Computed values

We ran r²SCAN on LaP7 (P21/c) and found that its static dielectric constant is 15. We ran r2SCAN+rVV10 on Cs3In2I7 (I4/mmm, tetragonal) (remark: has imaginary modes) and found that its most imaginary phonon frequency is -28 cm-1. When electrons as charge carriers in RbSbS2 (P-1, triclinic) is calculated with HSE06 with spin–orbit coupling, the Seebeck coefficient at 900 K (doping 1e+18 per cm³) is -739 μV/K, the Seebeck coefficient at 900 K (doping 1e+19 per cm³) is -540 μV/K, the Seebeck coefficient at 900 K (doping 1e+20 per cm³) is -342 μV/K and the Seebeck coefficient at 900 K (doping 1e+21 per cm³) is -144 μV/K. We ran r2SCAN with spin–orbit coupling on Sc2OSe2 (C2/m) and found that its undoped Seebeck coefficient (900 K) is 88 μV/K.